When K<sub>2</sub>Y<sub>2</sub>SnS<sub>6</sub> [No. 12] is calculated with r2SCAN+rVV10 shifted to the HSE06 gap, the calculated onset above band gap is 0.33 eV, the onset of direct absorption at 10 per μm is 2.94 eV, the direct absorption at 589 nm is 0.00 per μm and the efficiency of an ideal solar cell 0.5 μm thick by direct absorption is 7.3 %.
When Ba2Ag5CmS6 [C2/m] is calculated with r2SCAN meta-GGA, the field gradient Vzz (Ba) is 2.59 ×10²¹ V/m², the field gradient's asymmetry (Ba) is 0.06, the quadrupole coupling size (Ba) is 14.8 MHz and the highest NQR line (Ba) is 7.39 MHz.
We ran r2SCAN meta-GGA on In<sub>2</sub>Ga<sub>6</sub>Al [No. 65] and found that its interband ε2 (0.5 eV) is 150, its interband ε2 (0.75 eV) is 100, its interband ε2 (1 eV) is 87, its interband ε2 (1.25 eV) is 76, its interband ε2 (1.5 eV) is 56 and its interband ε2 (2 eV) is 28.
When ScRuH<sub>3</sub> [No. 36] is calculated with HSE06 hybrid DFT, the calculated band gap is 1.54 eV.
We ran r2SCAN meta-GGA on AcRuPN [No. 129] and found that its states at the Fermi level is 0.26 per eV per atom.
We ran r2SCAN meta-GGA on Ti<sub>3</sub>Nb<sub>3</sub>Si<sub>4</sub> [No. 38] and found that its energy of formation is -0.82 eV per atom.
When C<sub>8</sub>H<sub>6</sub>Cl<sub>2</sub>Cu<sub>2</sub>N<sub>4</sub> [No. 14] is calculated with r2SCAN+rVV10, the bulk modulus is 21 GPa.
When Na<sub>3</sub>LaY<sub>2</sub>Se<sub>6</sub> [No. 12] is calculated with r2SCAN+rVV10, the electron mass (along b) is 0.52 m_e, the electron mass (at 6° from a) is 0.53 m_e and the electron mass (at 6° from the normal to the ab plane) is 0.66 m_e.